Calculated properties

r²SCAN shifted to the HSE06 gap predicts that CrLa6Ge2S14 (P1) has a theoretical absorption edge offset above E_g of 0.12 eV, a photon energy at which the direct absorption coefficient reaches 10 μm⁻¹ of 4.05 eV, a linear absorption coefficient (direct transitions, 589 nm) of 1.4 per μm and an ideal solar conversion efficiency of a 0.5 micron thick PV cell without phonon-assisted absorption of 18.5 %. r²SCAN+rVV10 shifted to the HSE06 gap gives La2Br5 (P2_1/m) a theoretical absorption edge offset above E_g of 0.18 eV, a photon energy at which the direct absorption coefficient reaches 10 μm⁻¹ of 1.50 eV, a linear absorption coefficient (direct transitions, 589 nm) of 6.7 per μm and an ideal solar conversion efficiency of a 0.5 micron thick PV cell without phonon-assisted absorption of 26.3 %. r²SCAN+U+rVV10 shifted to the HSE06 gap predicts that TiKRb2Cl6 (Immm) has a theoretical absorption edge offset above E_g of 0.28 eV, a photon energy at which the direct absorption coefficient reaches 10 μm⁻¹ of 5.02 eV, a linear absorption coefficient (direct transitions, 589 nm) of 0.00 per μm and an ideal solar conversion efficiency of a 0.5 micron thick PV cell without phonon-assisted absorption of 1.2 %. r²SCAN shifted to the HSE06 gap predicts that 2-manganese tetraphosphide has a theoretical absorption edge offset above E_g of 0.39 eV, a photon energy at which the direct absorption coefficient reaches 10 μm⁻¹ of 2.64 eV, a linear absorption coefficient (direct transitions, 589 nm) of 4.5 per μm and an ideal solar conversion efficiency of a 0.5 micron thick PV cell without phonon-assisted absorption of 18.8 %. r²SCAN+rVV10 shifted to the HSE06 gap predicts that Nb3SeIBr3Cl3 (P3m1) has a theoretical absorption edge offset above E_g of 0.00 eV, a photon energy at which the direct absorption coefficient reaches 10 μm⁻¹ of 1.84 eV, a linear absorption coefficient (direct transitions, 589 nm) of 5.3 per μm and an ideal solar conversion efficiency of a 0.5 micron thick PV cell without phonon-assisted absorption of 26.8 %. r²SCAN+rVV10 shifted to the HSE06 gap gives Bi7La2O14 (P1) a theoretical absorption edge offset above E_g of 0.16 eV, a photon energy at which the direct absorption coefficient reaches 10 μm⁻¹ of 1.34 eV, a linear absorption coefficient (direct transitions, 589 nm) of 5.6 per μm and an ideal solar conversion efficiency of a 0.5 micron thick PV cell without phonon-assisted absorption of 24.9 %. r²SCAN+rVV10 shifted to the HSE06 gap predicts that HfTe2S6 (C2/m) has a theoretical absorption edge offset above E_g of 0.17 eV, a photon energy at which the direct absorption coefficient reaches 10 μm⁻¹ of 2.00 eV, a linear absorption coefficient (direct transitions, 589 nm) of 15 per μm and an ideal solar conversion efficiency of a 0.5 micron thick PV cell without phonon-assisted absorption of 26.7 %. r²SCAN+U shifted to the HSE06 gap predicts that MoYO4 (C2/c) has a theoretical absorption edge offset above E_g of 1.42 eV, a photon energy at which the direct absorption coefficient reaches 10 μm⁻¹ of 4.07 eV, a linear absorption coefficient (direct transitions, 589 nm) of 0.28 per μm and an ideal solar conversion efficiency of a 0.5 micron thick PV cell without phonon-assisted absorption of 8.3 %. r²SCAN shifted to the HSE06 gap predicts that AgLaAsF (P4/nmm) has a theoretical absorption edge offset above E_g of 0.08 eV, a photon energy at which the direct absorption coefficient reaches 10 μm⁻¹ of 2.12 eV, a linear absorption coefficient (direct transitions, 589 nm) of 7.4 per μm and an ideal solar conversion efficiency of a 0.5 micron thick PV cell without phonon-assisted absorption of 9.4 %. r²SCAN shifted to the HSE06 gap predicts that hafnium(IV) nitride (Hf3N4) (C2/m) has a theoretical absorption edge offset above E_g of 0.26 eV, a photon energy at which the direct absorption coefficient reaches 10 μm⁻¹ of 2.74 eV, a linear absorption coefficient (direct transitions, 589 nm) of 0.93 per μm and an ideal solar conversion efficiency of a 0.5 micron thick PV cell without phonon-assisted absorption of 17.7 %. r²SCAN+rVV10 shifted to the HSE06 gap gives AgLaSrSeS2 (Cmcm) a theoretical absorption edge offset above E_g of 0.46 eV, a photon energy at which the direct absorption coefficient reaches 10 μm⁻¹ of 3.77 eV, a linear absorption coefficient (direct transitions, 589 nm) of 0.00 per μm and an ideal solar conversion efficiency of a 0.5 micron thick PV cell without phonon-assisted absorption of 4.4 %. r²SCAN+rVV10 shifted to the HSE06 gap gives K2Se5S4 (P1) a theoretical absorption edge offset above E_g of 0.13 eV, a photon energy at which the direct absorption coefficient reaches 10 μm⁻¹ of 2.21 eV, a linear absorption coefficient (direct transitions, 589 nm) of 8.7 per μm and an ideal solar conversion efficiency of a 0.5 micron thick PV cell without phonon-assisted absorption of 22.8 %. r²SCAN+U+rVV10 shifted to the HSE06 gap predicts that Mn2CoO6 (C2/m) has a theoretical absorption edge offset above E_g of 0.34 eV, a photon energy at which the direct absorption coefficient reaches 10 μm⁻¹ of 3.13 eV, a linear absorption coefficient (direct transitions, 589 nm) of 0.00 per μm and an ideal solar conversion efficiency of a 0.5 micron thick PV cell without phonon-assisted absorption of 5.8 %. r²SCAN shifted to the HSE06 gap with spin–orbit coupling gives BiICl2 (C2/m) a theoretical absorption edge offset above E_g of 0.08 eV, a photon energy at which the direct absorption coefficient reaches 10 μm⁻¹ of 2.72 eV, a linear absorption coefficient (direct transitions, 589 nm) of 0.00 per μm and an ideal solar conversion efficiency of a 0.5 micron thick PV cell without phonon-assisted absorption of 13.8 %. r²SCAN+rVV10 shifted to the HSE06 gap gives PaSr2Tl3Se6 (C2/m) a theoretical absorption edge offset above E_g of 0.60 eV, a photon energy at which the direct absorption coefficient reaches 10 μm⁻¹ of 3.15 eV, a linear absorption coefficient (direct transitions, 589 nm) of 0.00 per μm and an ideal solar conversion efficiency of a 0.5 micron thick PV cell without phonon-assisted absorption of 6.3 %. r²SCAN+rVV10 shifted to the HSE06 gap predicts that ordered Ba3As1.5P0.5 (P2_1/c) has a theoretical absorption edge offset above E_g of 0.33 eV, a photon energy at which the direct absorption coefficient reaches 10 μm⁻¹ of 2.17 eV, a linear absorption coefficient (direct transitions, 589 nm) of 8.4 per μm and an ideal solar conversion efficiency of a 0.5 micron thick PV cell without phonon-assisted absorption of 23.5 %. r²SCAN shifted to the HSE06 gap predicts that Cr2HgSe3S (Imm2) has a theoretical absorption edge offset above E_g of 0.26 eV, a photon energy at which the direct absorption coefficient reaches 10 μm⁻¹ of 2.05 eV, a linear absorption coefficient (direct transitions, 589 nm) of 12 per μm and an ideal solar conversion efficiency of a 0.5 micron thick PV cell without phonon-assisted absorption of 12.8 %. r²SCAN+U shifted to the HSE06 gap gives MoGaSr4O8 (Cmmm) a theoretical absorption edge offset above E_g of 0.74 eV, a photon energy at which the direct absorption coefficient reaches 10 μm⁻¹ of 3.55 eV, a linear absorption coefficient (direct transitions, 589 nm) of 0.028 per μm and an ideal solar conversion efficiency of a 0.5 micron thick PV cell without phonon-assisted absorption of 4.0 %. r²SCAN shifted to the HSE06 gap predicts that KLiPu2O4 (Cmcm) has a theoretical absorption edge offset above E_g of 0.00 eV, a photon energy at which the direct absorption coefficient reaches 10 μm⁻¹ of 2.37 eV, a linear absorption coefficient (direct transitions, 589 nm) of 0.00 per μm and an ideal solar conversion efficiency of a 0.5 micron thick PV cell without phonon-assisted absorption of 17.1 %. r²SCAN shifted to the HSE06 gap gives Pd3ZnO6 (Cmmm) a theoretical absorption edge offset above E_g of 0.22 eV, a photon energy at which the direct absorption coefficient reaches 10 μm⁻¹ of 1.90 eV, a linear absorption coefficient (direct transitions, 589 nm) of 8.6 per μm and an ideal solar conversion efficiency of a 0.5 micron thick PV cell without phonon-assisted absorption of 27.8 %. r²SCAN shifted to the HSE06 gap gives RuNd3O7 (Amm2) (remark: 4f levels left out) a theoretical absorption edge offset above E_g of 0.16 eV, a photon energy at which the direct absorption coefficient reaches 10 μm⁻¹ of 3.07 eV, a linear absorption coefficient (direct transitions, 589 nm) of 0.00 per μm and an ideal solar conversion efficiency of a 0.5 micron thick PV cell without phonon-assisted absorption of 8.7 %. r²SCAN shifted to the HSE06 gap predicts that VRh2Na3Se6 (C2/m) has a theoretical absorption edge offset above E_g of 0.12 eV, a photon energy at which the direct absorption coefficient reaches 10 μm⁻¹ of 1.80 eV, a linear absorption coefficient (direct transitions, 589 nm) of 12 per μm and an ideal solar conversion efficiency of a 0.5 micron thick PV cell without phonon-assisted absorption of 27.1 %. r²SCAN+rVV10 shifted to the HSE06 gap gives SnHg2Br2 (R-3m) a theoretical absorption edge offset above E_g of 0.15 eV, a photon energy at which the direct absorption coefficient reaches 10 μm⁻¹ of 2.28 eV, a linear absorption coefficient (direct transitions, 589 nm) of 2.0 per μm and an ideal solar conversion efficiency of a 0.5 micron thick PV cell without phonon-assisted absorption of 26.7 %. r²SCAN shifted to the HSE06 gap gives SrRuVO6 (P3) a theoretical absorption edge offset above E_g of 0.05 eV, a photon energy at which the direct absorption coefficient reaches 10 μm⁻¹ of 2.88 eV, a linear absorption coefficient (direct transitions, 589 nm) of 0.00 per μm and an ideal solar conversion efficiency of a 0.5 micron thick PV cell without phonon-assisted absorption of 9.6 %. r²SCAN shifted to the HSE06 gap predicts that Cs3EuSb2O6 (P-3m1) has a theoretical absorption edge offset above E_g of 0.16 eV, a photon energy at which the direct absorption coefficient reaches 10 μm⁻¹ of 2.46 eV, a linear absorption coefficient (direct transitions, 589 nm) of 0.00 per μm and an ideal solar conversion efficiency of a 0.5 micron thick PV cell without phonon-assisted absorption of 11.8 %. r²SCAN shifted to the HSE06 gap predicts that Ag2TbGdSe4 (Cmm2) (remark: 4f levels left out) has a theoretical absorption edge offset above E_g of 0.48 eV, a photon energy at which the direct absorption coefficient reaches 10 μm⁻¹ of 2.83 eV, a linear absorption coefficient (direct transitions, 589 nm) of 0.0071 per μm and an ideal solar conversion efficiency of a 0.5 micron thick PV cell without phonon-assisted absorption of 12.1 %. r²SCAN+rVV10 shifted to the HSE06 gap gives CdRa2As2 (Cmc2_1) a theoretical absorption edge offset above E_g of 0.21 eV, a photon energy at which the direct absorption coefficient reaches 10 μm⁻¹ of 2.00 eV, a linear absorption coefficient (direct transitions, 589 nm) of 12 per μm and an ideal solar conversion efficiency of a 0.5 micron thick PV cell without phonon-assisted absorption of 21.2 %. r²SCAN+U shifted to the HSE06 gap predicts that CoCuLa2O6 (R-3) has a theoretical absorption edge offset above E_g of 0.51 eV, a photon energy at which the direct absorption coefficient reaches 10 μm⁻¹ of 2.20 eV, a linear absorption coefficient (direct transitions, 589 nm) of 0.00 per μm and an ideal solar conversion efficiency of a 0.5 micron thick PV cell without phonon-assisted absorption of 14.4 %. r²SCAN shifted to the HSE06 gap gives Ag3YSe3 (R-3) a theoretical absorption edge offset above E_g of 0.09 eV, a photon energy at which the direct absorption coefficient reaches 10 μm⁻¹ of 2.75 eV, a linear absorption coefficient (direct transitions, 589 nm) of 6.0 per μm and an ideal solar conversion efficiency of a 0.5 micron thick PV cell without phonon-assisted absorption of 27.1 %. r²SCAN+rVV10 shifted to the HSE06 gap predicts that PtCs2I2Br4 (I4/mmm) has a theoretical absorption edge offset above E_g of 0.71 eV, a photon energy at which the direct absorption coefficient reaches 10 μm⁻¹ of 2.47 eV, a linear absorption coefficient (direct transitions, 589 nm) of 0.43 per μm and an ideal solar conversion efficiency of a 0.5 micron thick PV cell without phonon-assisted absorption of 12.7 %. r²SCAN shifted to the HSE06 gap predicts that LiPbInO4 (Imma) has a theoretical absorption edge offset above E_g of 0.78 eV, a photon energy at which the direct absorption coefficient reaches 10 μm⁻¹ of 3.77 eV, a linear absorption coefficient (direct transitions, 589 nm) of 0.00 per μm and an ideal solar conversion efficiency of a 0.5 micron thick PV cell without phonon-assisted absorption of 2.3 %. r²SCAN shifted to the HSE06 gap with spin–orbit coupling gives Na4Au2BiSb (Amm2) a theoretical absorption edge offset above E_g of 0.13 eV, a photon energy at which the direct absorption coefficient reaches 10 μm⁻¹ of 0.88 eV, a linear absorption coefficient (direct transitions, 589 nm) of 45 per μm and an ideal solar conversion efficiency of a 0.5 micron thick PV cell without phonon-assisted absorption of 11.1 %.